DFT results

DFT (r2SCAN) predicts that cubic RuAl (ruthenium aluminide) (space group Pm-3m) ([111] tensile test at a constant confining pressure of 4 GPa, other stresses relaxed, stress and strain measured from the hydrostatically compressed state) (remark: run without spin, though a magnetic state lies lower at the highest stress) has a length of the most stretched Ru–Al bond at 0% tensile strain of 2.567 Å, a length of the most stretched Ru–Al bond at 1% tensile strain of 2.592 Å, a length of the most stretched Ru–Al bond at 2.5% tensile strain of 2.631 Å, a length of the most stretched Ru–Al bond at 5% tensile strain of 2.695 Å, a length of the most stretched Ru–Al bond at 7.5% tensile strain of 2.759 Å and a length of the most stretched Ru–Al bond at 10% tensile strain of 2.823 Å.